SnCl4·(CH3)2NNH2 adduct preceding gas-phase protolysis to Sn(CH3N(CH3)NH)Cl3 and HCl, 2S+1 = 1; ωB97X-D3(BJ); molar entropy at 298 K and 1 bar referenced to the isolated reactants: -180.1 J/(mol K); net charge of the first reactant fragment from Hirshfeld population analysis: -0.24 e
the reactant complex of the gas-phase ligand exchange GeCl3CH3 + Al(CH3)3 → GeCl2(CH3)2 + Al(CH3)2Cl, singlet; ωB97X-D3(BJ); molar entropy at 298 K and 1 bar referenced to the isolated reactants: -153.6 J/(mol K); net charge of the first reactant fragment from Hirshfeld population analysis: 0.23 e
product-side complex on the gas-phase ligand-exchange pathway from WF6 + Ga(CH3)3 to W(CH3)F5 + Ga(CH3)2F, 2S+1 = 1; ωB97X-D3(BJ); molar entropy at 298 K and 1 bar referenced to the isolated reactants: -170.5 J/(mol K); additional inter-reactant F–Ga bond distance: 2.00 Å; Mayer bond index of the additional F–Ga bond joining the two reactants: 0.36; net charge of the first reactant fragment from Hirshfeld population analysis: -0.24 e
reactant complex of the gas-phase abstraction MoH2(EtCp)2 + OH → MoH2(cyclo[C(CHCH3)CHCHCHCH])(EtCp) + H2O, doublet spin state; ωB97X-D3(BJ); molar entropy at 298 K and 1 bar referenced to the isolated reactants: -136.7 J/(mol K); additional inter-reactant Mo–O bond distance: 2.01 Å; Mayer bond index of the additional Mo–O bond joining the two reactants: 0.92; net charge of the first reactant fragment from Hirshfeld population analysis: 0.25 e; net spin population on the first reactant fragment: 1.00
the reactant complex of the gas-phase protolysis RhF6 + PH3 → Rh(PH2)F5 + HF, quartet; ωB97X-D3(BJ); molar entropy at 298 K and 1 bar referenced to the isolated reactants: -114.3 J/(mol K); additional inter-reactant F–P bond distance: 2.06 Å; Mayer bond index of the additional F–P bond joining the two reactants: 0.39; net charge of the first reactant fragment from Hirshfeld population analysis: -0.53 e; net spin population on the first reactant fragment: 2.12
pre-reaction complex of the gas-phase protolysis Ti(NH2)3I + NH3 → Ti(NH2)4 + HI, 2S+1 = 1; ωB97X-D3(BJ); molar entropy at 298 K and 1 bar referenced to the isolated reactants: -138.0 J/(mol K); net charge of the first reactant fragment from Hirshfeld population analysis: -0.22 e
the reactant complex of the gas-phase abstraction Al(C2H5)3 + Cl → Al(C2H4)(C2H5)2 + HCl, doublet; ωB97X-D3(BJ); molar entropy at 298 K and 1 bar referenced to the isolated reactants: -106.5 J/(mol K); additional inter-reactant Al–Cl bond distance: 2.14 Å; Mayer bond index of the additional Al–Cl bond joining the two reactants: 1.08; net charge of the first reactant fragment from Hirshfeld population analysis: 0.27 e; net spin population on the first reactant fragment: 0.98
reactant complex of the gas-phase ligand exchange Sb(N(CH3)2)3 + AlH3 → SbH(N(CH3)2)2 + AlH2(N(CH3)2), 2S+1 = 1; ωB97X-D3(BJ); molar entropy at 298 K and 1 bar referenced to the isolated reactants: -167.5 J/(mol K); net charge of the first reactant fragment from Hirshfeld population analysis: 0.31 e
initial complex of GeH(CH3)3 with Al(CH3)3 on the gas-phase ligand-exchange pathway to Ge(CH3)4 + AlH(CH3)2, 2S+1 = 1; ωB97X-D3(BJ); molar entropy at 298 K and 1 bar referenced to the isolated reactants: -152.1 J/(mol K); additional inter-reactant Ge–Al bond distance: 3.22 Å; Mayer bond index of the additional Ge–Al bond joining the two reactants: 0.12; net charge of the first reactant fragment from Hirshfeld population analysis: 0.19 e
the product complex of the gas-phase ligand exchange WO2(CH3)Cl + Al(CH3)3 → WO2(CH3)2 + Al(CH3)2Cl, singlet; ωB97X-D3(BJ); molar entropy at 298 K and 1 bar referenced to the isolated reactants: -190.0 J/(mol K); additional inter-reactant O–Al bond distance: 1.85 Å; Mayer bond index of the additional O–Al bond joining the two reactants: 0.67; net charge of the first reactant fragment from Hirshfeld population analysis: -0.02 e
AlF3·CH3C(O)OH adduct preceding gas-phase protolysis to Al(CH3C(O)O)F2 and HF, 2S+1 = 1; ωB97X-D3(BJ); molar entropy at 298 K and 1 bar referenced to the isolated reactants: -163.9 J/(mol K); net charge of the first reactant fragment from Hirshfeld population analysis: -0.27 e
intermediate formed when TaH(CH3)2Cl2 undergoes gas-phase ligand exchange with AlH3 to yield TaH2(CH3)Cl2 and AlH2(CH3), in the singlet state, with the new bonds and those yet to be cleaved; ωB97X-D3(BJ); molar entropy at 298 K and 1 bar referenced to the isolated reactants: -159.2 J/(mol K); additional inter-reactant Ta–Al bond distance: 2.77 Å; Mayer bond index of the additional Ta–Al bond joining the two reactants: 0.39; net charge of the first reactant fragment from Hirshfeld population analysis: 0.10 e
Si(CH3)4···O pre-reaction complex for gas-phase abstraction leading to Si(CH2)(CH3)3 + OH, triplet state; ωB97X-D3(BJ); molar entropy at 298 K and 1 bar referenced to the isolated reactants: -84.7 J/(mol K); net charge of the first reactant fragment from Hirshfeld population analysis: -0.03 e; net spin population on the first reactant fragment: 0.03
initial complex of SnHCl3 with BH3 on the gas-phase ligand-exchange pathway to SnH2Cl2 + BH2Cl, 2S+1 = 1; ωB97X-D3(BJ); molar entropy at 298 K and 1 bar referenced to the isolated reactants: -122.2 J/(mol K); additional inter-reactant Sn–B bond distance: 2.33 Å; Mayer bond index of the additional Sn–B bond joining the two reactants: 0.40; additional inter-reactant H–B bond distance: 1.26 Å; Mayer bond index of the additional H–B bond joining the two reactants: 0.66; net charge of the first reactant fragment from Hirshfeld population analysis: 0.15 e
the reactant complex of the gas-phase protolysis Ti(CH3O)3Cl + CH3OH → Ti(CH3O)4 + HCl, singlet; ωB97X-D3(BJ); molar entropy at 298 K and 1 bar referenced to the isolated reactants: -163.4 J/(mol K); net charge of the first reactant fragment from Hirshfeld population analysis: -0.21 e
the reactant complex of the gas-phase oxidative addition RhCl(CO) + HF → RhHClF(CO), triplet; ωB97X-D3(BJ); molar entropy at 298 K and 1 bar referenced to the isolated reactants: -109.8 J/(mol K); additional inter-reactant Cl–H bond distance: 2.08 Å; Mayer bond index of the additional Cl–H bond joining the two reactants: 0.14; net charge of the first reactant fragment from Hirshfeld population analysis: 0.04 e; net spin population on the first reactant fragment: 1.96
pre-reaction complex of the gas-phase protolysis W(CH3)4(NH2)2 + NH3 → W(CH3)3(NH2)3 + CH4, 2S+1 = 1; ωB97X-D3(BJ); molar entropy at 298 K and 1 bar referenced to the isolated reactants: -162.6 J/(mol K); net charge of the first reactant fragment from Hirshfeld population analysis: -0.26 e
pre-reaction complex of the gas-phase reaction WCl5 + Si(OSiH3)3 → WCl4 + SiCl(OSiH3)3, triplet; second reactant: a molecular model of an E′ centre, which is a threefold Si with an unpaired electron; surface modeled: silica; ωB97X-D3(BJ); molar entropy at 298 K and 1 bar referenced to the isolated reactants: -221.3 J/(mol K); additional inter-reactant W–O bond distance: 2.25 Å; Mayer bond index of the additional W–O bond joining the two reactants: 0.28; net charge of the first reactant fragment from Hirshfeld population analysis: 0.01 e; net spin population on the first reactant fragment: 0.99
exit-channel complex of the gas-phase ligand exchange RhCl3 + Al(N(CH3)2)3 → Rh(N(CH3)2)Cl2 + Al(N(CH3)2)2Cl, 2S+1 = 1; ωB97X-D3(BJ) (remark: a ground state's spin is unsure); molar entropy at 298 K and 1 bar referenced to the isolated reactants: -197.0 J/(mol K)
reactant complex of the gas-phase ligand exchange Sc(Me-amd)Cp2 + AlH3 → ScHCp2 + AlH2(Me-amd), singlet; Me-amd: N,N'-dimethylacetamidinate; ωB97X-D3(BJ); molar entropy at 298 K and 1 bar referenced to the isolated reactants: -191.9 J/(mol K); net charge of the first reactant fragment from Hirshfeld population analysis: 0.33 e
intermediate of the gas-phase ligand exchange Ni(dmap)2 + AlH3 → NiH(dmap) + AlH2(dmap), singlet, with both the old and the new bonds, off the path; dmap: 1-dimethylamino-2-propoxide; ωB97X-D3(BJ) (remark: spin-contaminated); molar entropy at 298 K and 1 bar referenced to the isolated reactants: -163.5 J/(mol K); additional inter-reactant Ni–Al bond distance: 2.77 Å; Mayer bond index of the additional Ni–Al bond joining the two reactants: 0.23; net charge of the first reactant fragment from Hirshfeld population analysis: 0.15 e
WBr5·HN(CH3)2 adduct preceding gas-phase protolysis to W(N(CH3)2)Br4 and HBr, doublet spin state; ωB97X-D3(BJ); molar entropy at 298 K and 1 bar referenced to the isolated reactants: -189.8 J/(mol K); net charge of the first reactant fragment from Hirshfeld population analysis: -0.21 e; net spin population on the first reactant fragment: 1.00
reactant complex of the gas-phase protolysis Sc(Me-amd)Cp2 + CH3OH → Sc(CH3O)Cp2 + HMe-amd, singlet; HMe-amd: N,N'-dimethylacetamidine, Me-amd: N,N'-dimethylacetamidinate; ωB97X-D3(BJ); molar entropy at 298 K and 1 bar referenced to the isolated reactants: -167.8 J/(mol K); net charge of the first reactant fragment from Hirshfeld population analysis: 0.04 e
the reactant complex of the gas-phase ligand exchange Ru(Me-amd)2(CO)2 + SiH2I2 → Ru(Me-amd)I(CO)2 + SiH2IN(C(CH3)(NCH3))(CH3), singlet; Me-amd: N,N'-dimethylacetamidinate; ωB97X-D3(BJ); molar entropy at 298 K and 1 bar referenced to the isolated reactants: -208.5 J/(mol K); additional inter-reactant Ru–Si bond distance: 2.73 Å; Mayer bond index of the additional Ru–Si bond joining the two reactants: 0.31; additional inter-reactant Ru–H bond distance: 1.72 Å; Mayer bond index of the additional Ru–H bond joining the two reactants: 0.38; net charge of the first reactant fragment from Hirshfeld population analysis: 0.43 e